Calculated properties

DFT-HSE06 run on C_i defect near the interface of nitrided SiO2 on the (11-20) face of 4H-SiC, site 0.1 Å deep on the a-SiO2 side of interface 2, coordination 1 H + 1 N + 1 Si for q = +2, 1 O + 2 Si for q = -2 (remark: one site in one model; the defect moves or rebonds away from this site) finished: total spin moment in charge state +2 = 0.00 μ_B, length of the shortest bond formed by the C atom, with H, charge state +2 = 1.106 Å, IAO charge on the carbon atom (q = +2) = -0.17 e